Calculated properties

At the r2SCAN+rVV10 level, BaSrTeSe (space group R3m) shows an electron density-of-states effective mass of 0.98 m_0, a 300 K effective density of conduction-band states N<sub>C</sub> of 2.4e+19 cm⁻³, an energy offset of the second conduction band from the first of 2.40 eV, an effective mass (holes) of 0.75 m_0, a valence band DOS mass of 1.2 m_0 and a valence-band effective DOS at 300 K of 3.4e+19 cm⁻³.
According to r²SCAN, Pd7SbAs2 (space group I4/mmm) has a mean Bader charge on palladium atoms of -0.11 e, a mean Bader charge on antimony atoms of 0.54 e and a mean Bader charge on arsenic atoms of 0.13 e.
According to r²SCAN, WRuZn (space group P4/nmm, no. 129) has a bare conduction-electron plasma energy E<sub>p</sub> of 3.27 eV, a smallest eigenvalue of the unscreened plasma frequency tensor of 1.53 eV, an energy of the lowest plasmon mode of 15.94 eV, a solar energy absorption of an opaque layer of 42 %, a VLT (10 nm film) of 13 % and an energy width ΔE of the hyperbolic window of 0.13 eV.
According to r²SCAN, ScCuAuIn (space group F-43m, no. 216) has a plasma energy of 5.14 eV, a v<sub>F</sub>,rms of 6.85 ×10⁵ m/s and a ρλ of 13.4 ×10⁻¹⁶ Ω m².